Computed values

We ran DFT (r2SCAN) on Na substituting for Ga at an a-type threading edge dislocation (TED) in GaN in P63mc (Burgers vector 1/3⟨11-20⟩, line along [0001], glide plane (1-100), core structure: 8 ring, one defect per 10.4 Å of line) and found that its distance between sodium and its closest atom in the bulk, charge -2 is 2.20 Å and its Löwdin atomic charge on Na in the bulk (q = -2) is 0.80 e.